strontium hexafluorozirconate in Fm-3m by DFT (PBEsol) => Poisson's ratio (Hill) 0.335
Sc3SnO (scandium tin oxide) in Pm-3m by DFT-LDA => Poisson's ratio (Hill) 0.336, isotropic aggregate VP 5.694 km s⁻¹, polycrystalline transverse sound velocity 2.829 km s⁻¹, θD from elastic constants 371.4 K
HfTi3CN3 in Pm-3m by r2SCAN meta-GGA => Poisson's ratio (Hill) 0.210, isotropic aggregate VP 8.560 km s⁻¹, polycrystalline transverse sound velocity 5.184 km s⁻¹, θD from elastic constants 785.3 K
K2ScRuO6 (potassium scandium ruthenium oxide) in Fm-3m by DFT (PBEsol) => Poisson's ratio (Hill) 0.252, isotropic aggregate VP 7.748 km s⁻¹, polycrystalline transverse sound velocity 4.459 km s⁻¹, θD from elastic constants 635.5 K
Ca2RuH6 (calcium ruthenium hydride) in Fm-3m by DFT (PBEsol) => Poisson's ratio (Hill) 0.210, isotropic aggregate VP 5.899 km s⁻¹, polycrystalline transverse sound velocity 3.575 km s⁻¹, θD from elastic constants 545.2 K
HfCu3S4 (hafnium copper sulfide) in P-43m by vdW-DF2 => Poisson's ratio (Hill) 0.270, isotropic aggregate VP 3.250 km s⁻¹, polycrystalline transverse sound velocity 1.825 km s⁻¹, θD from elastic constants 208.6 K
Hf3InB (hafnium indium boride) in Pm-3m by optPBE-vdW => Poisson's ratio (Hill) 0.226, isotropic aggregate VP 4.599 km s⁻¹, polycrystalline transverse sound velocity 2.738 km s⁻¹, θD from elastic constants 334.8 K
NbIrSi (niobium iridium silicide) in F-43m by DFT (PBEsol) => Poisson's ratio (Hill) 0.323, isotropic aggregate VP 5.766 km s⁻¹, polycrystalline transverse sound velocity 2.946 km s⁻¹, θD from elastic constants 381.8 K